We ran ωB97X-D3(BJ) on the transition state of the gas-phase silylation Hf(N(CH3)2)3Cp + SiH4 → Hf(N(CH3)2)2(SiH3)Cp + HN(CH3)2 (along the singlet reaction coordinate) and found that its breaking Hf–N bond length is 2.26 Å, its Mayer bond order (MBO) of the Hf–N bond being broken is 0.52, its breaking H–Si bond length is 2.18 Å, its Mayer bond order (MBO) of the H–Si bond being broken is 0.47, its r_Hf–Si (forming bond) is 4.05 Å and its Mayer bond order (MBO) of the Hf–Si bond being formed is 0.21.

When the second transition state in the aqueous cleavage of the Hf-N bond of Hf(NH2)3-NHHf(NH2)3 (a cluster model of a nitrogen-rich nitride of Hf) by H2O2 (keeping its O-O bond) (3 further explicit waters, etchant at 1 mol/L, a path on which the metal first binds the new group; at this point: H transfer) is calculated with B3LYP-D4/C-PCM, the Hf–N_LG distance (LG: leaving group) is 2.353 Å and the absolute value of the imaginary frequency is 654 cm^-1.

We ran B3LYP-D4/C-PCM on the first transition state in the aqueous cleavage of the Hf-N bond of HfF3-NH2 (a cluster model of the oxidised surface of a nitride of Hf) by HF (3 further explicit waters, etchant at 1 mol/L, a path on which the metal first binds the new group; at this point: Hf-F forms and H transfer) and found that its Hf–N_LG distance (LG: leaving group) is 2.360 Å, its absolute value of the imaginary frequency is 102 cm^-1, its length of the partially formed Hf-F bond is 2.738 Å and its angle between the forming bond and the leaving-group bond is 129 deg.

We ran ωB97X-D3(BJ) on the post-reaction complex of the gas-phase protolysis Hf(N(CH3)2)4 + CH3OH → Hf(N(CH3)2)3(CH3O) + HN(CH3)2 (2S+1 = 1) and found that its hafnium–nitrogen distance for the bond that the reaction cleaves is 2.49 Å, its Mayer bond order for the hafnium–nitrogen bond that undergoes cleavage in the reaction is 0.28, its hydrogen–oxygen distance for the bond that the reaction cleaves is 2.79 Å, its Mayer bond order for the hydrogen–oxygen bond that undergoes cleavage in the reaction is 0.00, its d(Hf–O) for the bond formed by the reaction is 1.99 Å and its Mayer bond order (MBO) of the Hf–O bond created during the reaction is 0.96.

When the second intermediate in the aqueous cleavage of the Hf-N bond of Hf(OH)3-NHHf(OH)3 (a cluster model of the oxidised surface of a nitride of Hf) by HF2⁻ (3 further explicit waters, etchant at 1 mol/L, a path on which the metal first binds the new group; at this point: with the bond whole and a new group other than water on the metal) is calculated with B3LYP-D4/C-PCM, the Hf–N_LG distance (LG: leaving group) is 2.259 Å.